Nb₃Al (R3̄m) by PBEsol → V/N 17 Å3/atom